{"compound": "HgMoO₄ (mercury molybdenum oxide)", "space_group": "C2/c", "method": "an optimally tuned hybrid (PBE-based)", "tuned short-range Hartree–Fock exchange fraction [%]": 20.1, "spread of the WF selected for tuning [Å²]": 1.04}
{"compound": "Sn2Te5", "space_group": "C2/m", "method": "an optimally tuned hybrid (PBE-based)", "tuned short-range Hartree–Fock exchange fraction [%]": 18.1, "spread of the WF selected for tuning [Å²]": 4.89}
{"compound": "β-BaCu₂S₂", "method": "an optimally tuned hybrid (PBE-based)", "tuned short-range Hartree–Fock exchange fraction [%]": 25.9, "spread of the WF selected for tuning [Å²]": 0.68}
{"compound": "cubic SrTiO3", "space_group": "Pm-3m", "method": "an optimally tuned hybrid (PBE-based)", "tuned short-range Hartree–Fock exchange fraction [%]": 22.2, "spread of the WF selected for tuning [Å²]": 1.25}